DFT results

SiH2CH3 adsorbed on Si-terminated PtSi(011) (axes b < a < c) precovered with 5.1 F per nm², 1.58 nm² cell
functional: rev-vdW-DF2
shortest bond from adsorbate Si to surface Pt: 2.50 Å
longest C-H bond length within the adsorbate: 1.10 Å
C-Si bond length within the adsorbate: 1.88 Å
Si-H bond length within the adsorbate: 1.49 Å

SiF(ads) on Pt(111)
functional: rev-vdW-DF2
shortest bond from adsorbate Si to surface Pt: 2.29 Å
F-Si bond length within the adsorbate: 1.59 Å